DFT results

Q: What does DD-PBE0 on HSE06 geometries give for the (In_Ga + v_N) complex in wurtzite gallium mononitride [No. 186] (charge 0, spin 1/2, about Cs symmetry, nucleus: Ga with 4 N at 1.93 to 1.95 Å, 3.14 Å from the atom with the most spin) (remark: the isotropic part lacks core polarization)?
A: The ⁶⁹Ga isotropic hyperfine coupling is 75.6 MHz and the b(⁶⁹Ga) (axial hf term, A∥ = a + 2b) is 4.95 MHz.